Calculated properties

Compound, Space group, Case, Functional, Result
Li2TiWF12, R-3m, +1.5% biaxial strain in the (0001) plane, PBE+D3(BJ), strain energy per atom 0.548 meV atom⁻¹; mean biaxial stress (tension positive) 0.829 GPa
rock-salt CsF, No. 225, +1% biaxial strain parallel to (001), PBEsol+D3, strain energy per atom 0.924 meV atom⁻¹; mean biaxial stress (tension positive) 0.593 GPa
L21 MnPd2Ge, -, +1.5% biaxial strain parallel to (001), CHGNet 0.3.0 (machine-learned potential), strain energy per atom -2.019 meV atom⁻¹; mean biaxial stress (tension positive) -0.962 GPa
SiTi, Fm-3m, -1% biaxial strain in the (001) plane, PET-MAD-S 1.6 (machine-learned potential), strain energy per atom 3.200 meV atom⁻¹; mean biaxial stress (tension positive) -3.324 GPa
orthorhombic NiSi, No. 62, -1.5% biaxial strain parallel to (001), SevenNet-l3i5 (machine-learned potential), strain energy per atom 3.730 meV atom⁻¹; mean biaxial stress (tension positive) -3.308 GPa
Sc5In2N7, C2/m, -0.75% biaxial strain in the (001) plane, DFT (PBEsol), strain energy per atom 1.950 meV atom⁻¹; mean biaxial stress (tension positive) -3.395 GPa
Cd2ZnS2Se, No. 44, "ε_biax = -2.4% in the (010) plane, all other strains zero", DFT-LDA, strain energy per atom 13.41 meV atom⁻¹; mean biaxial stress (tension positive) -4.011 GPa
ordered InP0.25As0.75, No. 160, +1.5% biaxial strain parallel to (0001), PET-OMat-S (machine-learned potential), strain energy per atom 4.251 meV atom⁻¹; mean biaxial stress (tension positive) 1.549 GPa
Ag2Al2SeS3, No. 5, +3% biaxial strain parallel to (001), MACE-MPA-0 (machine-learned potential), strain energy per atom 8.321 meV atom⁻¹; mean biaxial stress (tension positive) 2.008 GPa
cadmium zinc tin oxide CdZnSn4O10, No. 38, +2% biaxial strain parallel to (010), DFT-LDA, strain energy per atom 7.837 meV atom⁻¹; mean biaxial stress (tension positive) 4.654 GPa
ordered Ta0.5Nb0.5N, No. 44, "ε_biax = +3% in the (001) plane, all other strains zero", DFT-LDA, strain energy per atom 52.94 meV atom⁻¹; mean biaxial stress (tension positive) 25.18 GPa
Ga8SnGeO16, No. 2, -1% biaxial strain parallel to (010), r2SCAN meta-GGA, strain energy per atom 2.283 meV atom⁻¹; mean biaxial stress (tension positive) -3.085 GPa
lithium zinc antimonide LiZnSb, No. 129, +0.5% biaxial strain parallel to (100), MACE-MPA-0 (machine-learned potential), strain energy per atom 0.157 meV atom⁻¹; mean biaxial stress (tension positive) 0.241 GPa
InAl2GaPAs3, No. 6, "ε_biax = +1.5% in the (001) plane, all other strains zero", DFT (PBEsol), strain energy per atom 4.698 meV atom⁻¹
GaAlAsSb, No. 156, "+1.6% [0001] uniaxial strain, lateral dimensions fixed", PET-OMAD-S (machine-learned potential), strain energy per atom 2.306 meV atom⁻¹; applied uniaxial stress (σ > 0 for tension) 1.810 GPa
LaYAl2S6, R32, +1.2% biaxial strain in the (0001) plane, DFT (PBEsol), strain energy per atom 2.933 meV atom⁻¹; mean biaxial stress (tension positive) 2.043 GPa
willemite-II Si3N4, -, uniaxial [001] strain of -1%, SevenNet-0 (machine-learned potential), strain energy per atom 0.698 meV atom⁻¹; applied uniaxial stress (σ > 0 for tension) -2.278 GPa
zinc-blende ZnS, F-43m, "-3.6% biaxial strain in the (001) plane, other dimensions held", PET-OMat-S (machine-learned potential), strain energy per atom 27.00 meV atom⁻¹; mean biaxial stress (tension positive) -6.444 GPa
Hf4CN3, No. 12, "ε_biax = +3% in the (001) plane, all other strains zero", CHGNet 0.3.0 (machine-learned potential), strain energy per atom 33.15 meV atom⁻¹; mean biaxial stress (tension positive) 13.57 GPa
ordered GaAs0.25Sb0.75, No. 160, "ε_biax = +4.5% in the (0001) plane, all other strains zero", DFT (PBEsol), strain energy per atom 40.13 meV atom⁻¹; mean biaxial stress (tension positive) 4.854 GPa
ScSb3Se2Te4, -, "sheet, uniaxially strained in-plane by +4.8%, normal to a shortest lattice vector", PET-OMAD-S+D3(BJ) (machine-learned potential), strain energy per atom 9.108 meV atom⁻¹; uniaxial stress (tension positive) 2.054 N/m
BiSb3Te6, -, "sheet, biaxially strained in plane by +3%", PET-OMat-S (machine-learned potential), strain energy per atom 11.73 meV atom⁻¹; avg. in-plane σ2D (tension > 0) 1.753 N/m
barium strontium titanium oxide BaSrTi2O6, No. 123, applied [110]–[001] shear of +4.5%, rigid-ion Morse (force field), strain energy per atom 9.960 meV atom⁻¹; stress in shear 5.700 GPa
CsPbCl2Br perovskite, No. 123, uniaxial [100] strain of -3%, SevenNet-l3i5 (machine-learned potential), strain energy per atom 5.277 meV atom⁻¹; applied uniaxial stress (σ > 0 for tension) -1.489 GPa